Calculations on F substituting for N (next to 4 Hf, 1 Nb and 1 Zr) in HfZr3NbN5 in I4mm (1 in 25) with DFT-r2SCAN yield an a-axis lattice constant of 3.220 Å, a length of lattice vector c of 22.81 Å, an average bond length at the dopant site (6 nearest neighbors) of 2.453 Å and a ΔV/V (per-atom volumes) of 0.877 %.
With DFT-r2SCAN, we obtain for La3FeAl3Si2 in P-62m an a-axis lattice constant of 7.146 Å, a length of lattice vector c of 4.407 Å, a D_calc of 5.195 g/cm^3, an average nearest-neighbor distance of 2.793 Å and a separation of the closest pair of atoms of 2.713 Å.
With DFT-PBEsol, we obtain for a Cd-for-Al substitution (4-fold site) in Sr2Pt4Al3Si in C222 (site fraction 1/9) an a-axis lattice constant of 5.917 Å, a lattice parameter b of 6.590 Å, a length of lattice vector c of 9.845 Å, an average bond length at the dopant site (4 nearest neighbors) of 2.656 Å and a ΔV/V (per-atom volumes) of 0.843 %.
Calculations on a Pt-for-Cr substitution in K2LiCrF6 in Fm-3m (site fraction 1/4) with DFT-r2SCAN yield an a-axis lattice constant of 7.989 Å, an average bond length at the dopant site (6 nearest neighbors) of 2.059 Å and a ΔV/V (per-atom volumes) of 2.408 %.
With DFT-PBEsol, we obtain for a (100)-oriented slab of Pt4Ni4Ga (thickness ≈ 8 Å, indices referred to the ordered cell) an a-axis lattice constant of 3.760 Å, a lattice parameter b of 7.834 Å, an average nearest-neighbor distance of 2.479 Å and a thickness d from the bottommost to the topmost atom of 6.522 Å.
With DFT-r2SCAN, we obtain for a Pd-for-Ru substitution in Ru2B3 in P6_3/mmc (6.25% Pd-doped) an a-axis lattice constant of 2.923 Å, a length of lattice vector c of 12.73 Å, an average bond length at the dopant site (7 nearest neighbors) of 2.230 Å and a ΔV/V (per-atom volumes) of 0.726 %.
Calculations on a Mg-for-Sc substitution (site 2 of 2) in Sc4ZrPd5 in P4/mmm (5% Mg-doped) with DFT-r2SCAN yield an a-axis lattice constant of 3.254 Å, a length of lattice vector c of 16.93 Å, an average bond length at the dopant site (8 nearest neighbors) of 2.887 Å and a ΔV/V (per-atom volumes) of -0.556 %.
With DFT-r2SCAN, we obtain for an In-for-Cu substitution in chalcopyrite CuAlSe2 in I-42d (25% In-doped) an a-axis lattice constant of 5.864 Å, a length of lattice vector c of 10.99 Å, an average bond length at the dopant site (4 nearest neighbors) of 2.909 Å and a ΔV/V (per-atom volumes) of 9.264 %.